FrRb2VTe4 (I-42m) (on the lattice of FrRb2TaTe4) was studied in DSH, where its theoretical energy gap equals 2.6 eV.
Within PET-OMat-S (machine-learned potential), Bi3O9RuTi2 (C2/m) is found to have a volume of 13 A^3/atom.
Within r2SCAN, Ag2CdSSnTe3 (Cm) (Cm-type order, 50% pairs of dissimilar atoms) is found to have an average electron effective mass of 0.07 m_0.
Within r²SCAN+D3(BJ), CTe2 (Cmce) (under 1.5 GPa pressure) (remark: doubtful: the gap is so narrow that the bands may be crossed or inverted) is found to have a theoretical energy gap of 0.1 eV.
1:2 ordered perovskite Ba3MgO9Ta2 (under 3 GPa pressure) was studied in HLE17, where its theoretical minimum direct energy gap equals 3.825 eV.
Within r2SCAN, GeSiO4 (Fdd2) (-1.5% uniaxial strain along [001]) is found to have an elastic strain energy of 0.810 meV per atom and a uniaxial stress (tension positive) of -1.021 GPa.
Br4OTe (I4/m) was studied in HSE06 (remark: doubtful: it includes the strain energy of another functional's geometry), where its formation energy equals -0.2 eV/atom.
An ultrathin sheet of InSiTe3 was studied in r2SCAN, where its ionization energy equals 5.5 eV.
FeMnPdRh (I-4m2) (under 9 GPa pressure) was studied in PBEsol+DMFT, where its largest persistent d-electron local moment in the paramagnet equals 3.455 μ_B and its largest instantaneous d-electron local moment equals 3.650 μ_B.
Within r2SCAN, HfS3Sr (I4/mcm) is found to have an average electron effective mass of 0.37 m_0.
In2Sn7 (P-31m) (biaxial ε∥ = +1%, (0001) plane) was studied in r2SCAN (remark: doubtful), where its elastic strain energy equals 2.051 meV per atom.
Within PET-OMat-S (machine-learned potential), Au7V5 (C2/m) is found to have a lowest ω_opt(Γ) (< 0 if imaginary) of 58.35 cm-1.